Simulation summary

PET-OMAD-S (machine-learned potential) run on A15 V3Pd (Pm-3n), +1.5% uniaxial strain along [111] finished: strain-induced change in total energy = 1.857 meV per atom, σ (uniaxial, tension positive) = 2.959 GPa